DFT results

Q: What does rev-vdW-DF2//r²SCAN+rVV10 give for an inhibitor layer of bis(dimethylamino)dimethylsilane (bound by SiMe2(NMe2)2 + H* → SiC4H12N* + C2H7N) on TiN(111), with a full layer of O in the places of the next N, and H on one O in three (1.62 nm² cell) (remark: r2SCAN+rVV10 missed its lab check on layers' densities and losses; sensitive to the site; some protons have moved; this layer may not form)?
A: The differential reaction energy per molecule between coverages of 0 and 0.6 nm⁻² is -1.75 eV, the differential reaction energy per molecule between coverages of 0.6 and 1.2 nm⁻² is -1.02 eV, the differential reaction energy per molecule between coverages of 1.2 and 1.8 nm⁻² is -0.65 eV and the differential reaction energy per molecule between coverages of 1.8 and 2.5 nm⁻² is -0.35 eV.